HISS gives a vacant O site with 2 neighboring Hf exchanged for 2 Al near the boundary between an amorphous HfO2 film and the underlying amorphous In2O3 (depth in a-HfO2 = 2.0 Å, relative to interface 1) (remark: one site in one model; the defect moves or rebonds away from this site; a nearby site is lower; a lower state of another sort isn't counted; includes a wider rearrangement of the stack; involves a charge at which the stack's own anions bond to each other; the same calculation in HSE06 missed its lab check) a thermodynamic charge-state transition energy (+2/0) measured from the valence band top of amorphous In2O3 of 2.07 eV.
r²SCAN gives BAs (space group F-43m, #216) ([100] tensile test at a constant confining pressure of 8 GPa, other stresses relaxed, stress and strain measured from the hydrostatically compressed state) a lateral strain in the [010] direction at 30% elongation of -2.6 %, a lateral strain in the [010] direction at 32.5% elongation of -3.0 %, a lateral strain in the [010] direction at 35% elongation of -3.5 % and a lateral strain in the [010] direction at 37.5% elongation of -4.4 %.
RPBE//r2SCAN+rVV10 gives the ligand transfer F* + TiCl4 → Cl* + TiFCl3, which hands Cl to a top Al atom (originally bonded to 3 O and 3 F; already with 2 Cl in place of as many F) on fluorinated α-phase Al2O3(0001) with 15.3 F per square nanometre (1.37 nm² supercell) (remark: r2SCAN+rVV10 missed its lab check on barriers; a higher saddle may lie on the way; a lower path may exist; a surface atom is also pulled from its site; the saddle may be that of another motion) an E_TS − E_intermediate of 1.41 eV, a TS energy relative to separated reactants of 1.53 eV and a transition-state energy relative to the adsorbed products of 1.49 eV.
RPBE on r2SCAN+rVV10 geometries predicts that a shorted capacitor of wurtzite Al0.67Sc0.33N (0001) between Ti-ended TiN(111) electrodes (8 cation planes thick, ordered alloy with zigzag chains of the rarer cation, rock-salt TiN strained to fit the film, single domain, with 1/3 F added for each outermost cation at its top interface) (remark: not checked against measurements; the electrode is strained by up to 5.6%; an interface reacted; a band edge is near the Fermi level in r2SCAN+rVV10, so carriers may spill into the film; such voltages were far off in lab checks, mostly with the wrong sign) has a built-in potential V_bi (n-type Schottky barrier at the top electrode minus that at the bottom, at D = 0) of -0.38 V.
r²SCAN predicts that an O atom (bonded to 3 Ga; 3.37 Å from the defect) at interstitial H (charge -1; as a hydroxyl; nearest metals Ga at 2.5 Å, In at 2.7 Å, Ga at 2.7 Å, Ga at 2.9 Å and Ga at 2.9 Å) in a-InGaO (In:Ga = 1:5) (remark: not checked against measurements; a learned potential made the glass; metals trap two of the electrons, and in HSE06 such forms are almost never as stable as charge +1; without the cell's charged background, about 0.2 eV higher per unit of positive charge; with the core hole its sign may differ) has a ΔE_B(O 1s, initial state) with respect to the pristine-film O average of 0.64 eV and a defect-induced initial-state shift in the O 1s binding energy of the same atom of 0.04 eV.
HSE06 on r2SCAN geometries gives a Ga atom (bonded to 4 O; 3.50 Å from the defect) at an O vacancy (charge +2; the missing O was bonded to 1 Ga and 2 Zn; nearest metals Zn at 2.2 Å, Ga at 2.7 Å, Zn at 2.8 Å, Zn at 3.0 Å and Ga at 3.5 Å) in InGaZnO4 (amorphous, quench rate = 3 K/ps) (remark: such values missed their lab check; a learned potential made the glass; includes a lasting rearrangement of the glass) a ⁷¹Ga QCC (C_Q) of 18.7 MHz.
LAK on r2SCAN geometries gives a Zn atom (bonded to 5 O at 1.91 to 2.48 Å) in a-GaZnO (Ga:Zn = 1:2) (sample 4, generated by quenching, no defect introduced) (remark: such values missed their lab check; a learned potential made the glass) a ⁶⁷Zn quadrupole coupling constant (C_Q) of 34.4 MHz.
PBEsol molecular dynamics gives a recoiling Ga atom in GaN (space group P63mc) (wurtzite structure, bonded to 4 N, 192-atom cell at 0 K, kicked along [-0.7 1 -0.3 0.12], 50° from pointing at a bonded neighbour, on a line that passes 0.8 Å from the Ga atom 3.1 Å ahead) (remark: not checked against measurements) a displacement threshold T_d for residual damage of any type of 41.0 eV.
harmonic transition-state theory on RPBE//rev-vdW-DF2 gives the reaction Ir(EtCp)(cod)* → Ir(cyclo[C(CH2CH2)CHCHCHCH])(cod)* + H* on Ir(100) (cod: 1,5-cyclooctadiene) (remark: the reactant is unbound in this method, so this means little) a base-10 logarithm of the forward reaction rate constant in s⁻¹ at 200 °C of 5.3, a base-10 logarithm of the forward reaction rate constant in s⁻¹ at 300 °C of 6.6 and a base-10 logarithm of the forward reaction rate constant in s⁻¹ at 400 °C of 7.5.
RPBE+D4 gives interstitial F at the coincidence interface of tetragonal MoSi2(110) with two sheets of graphene (0.71 nm² per solute atom, 4:13 coincidence of surface unit cells, 13.9° in-plane rotation, strain in graphene of 2.1% and 1.8%) (remark: the same calculation in r2SCAN missed its lab check; an idealized interface, with no sites tried inside the graphene) a Rice–Wang ΔW_sep per solute atom (solute on the graphene fracture surface, < 0 if embrittling) of 2.01 eV.
HSE06 ΔSCF on r2SCAN+rVV10 geometries gives a Cl atom (in CH3AlCl; bonded to Al) of reacted AlMe2Cl (split into CH3AlCl2 (with Cl from the slab, on Cl) and CH3 (on Si)) on (2×1)-reconstructed Si0.5Ge0.5(100) with each dimer atom capped by a single Cl (surface coverage 0.82 nm⁻²) (remark: not checked against measurements; one random arrangement of the alloy; other products may be lower) a core-level Cl 2p3/2 binding-energy shift relative to Cl bonded to Al in gaseous AlMe2Cl of -1.11 eV.
LDA + Kubo-Greenwood on PBEsol geometries gives aluminum atoms randomly occupying cobalt lattice sites in CoAl (space group Pm-3m, #221) (orientational average without atomic motion, starting from ferromagnetic order, defects on 24% of cobalt positions or 11.8 out of 100 sites in the crystal) (remark: functionals differ widely on it) a spin-resolved residual resistivity for spin aligned with the starting magnetization of 160 micro-ohm cm and a ρ_0↓ (↓ = spin antiparallel to the starting moments) of 230 micro-ohm cm.
HISS + one-dimensional multiphonon theory with HSE06 coupling gives a defect pair of Al replacing Hf and a vacant O site (Al(Hf)–Va(O)) in baddeleyite-type HfO2 (O site with Hf coordination number 3 and average bond distance 2.08 Å, supercell moment 1 μB for charge +2, 0 μB for charge +1, metastable atomic arrangement for charge +1) (remark: the host also self-traps holes; from an extrapolated curve; such values missed their lab check badly, and real capture can be far faster) a σ_p(T = 300 K) for direct multiphonon capture of a hole at a defect of charge +1 of 7.8e-18 cm².
r²SCAN gives one S atom captured by the Ta monovacancy in Ta2N (space group P-31m, #162) (5 Ta and 1 N around the S atom, N of the host moved out of lattice position) (remark: rough, from a coarse k-mesh) a trace of the relaxation volume tensor of 5.3 Å³.
B2GP-PLYP-D3(BJ)//ωB97X-D3(BJ) predicts that the gas-phase dissociation Nb(SiMe3)F4 → NbF4 + SiMe3 (remark: not checked against measurements) has a bond dissociation energy at 0 K of 2.11 eV.
ωB97M-V//ωB97X-D3(BJ) gives the gas-phase addition Nb((CH3)3CN)(N(CH3)2)3 + BCl3 → Nb(BCl2NC(CH3)3)(N(CH3)2)3Cl (remark: not checked against measurements; a species has a lower, rearranged form) a Δ_rH(298 K) of -153.2 kJ mol⁻¹, a reaction Gibbs energy Δ_rG at 100 °C and 1 bar of -77.1 kJ mol⁻¹, a reaction Gibbs energy Δ_rG at 200 °C and 1 bar of -57.2 kJ mol⁻¹, a reaction Gibbs energy Δ_rG at 300 °C and 1 bar of -37.5 kJ mol⁻¹ and a reaction Gibbs energy Δ_rG at 400 °C and 1 bar of -18.1 kJ mol⁻¹.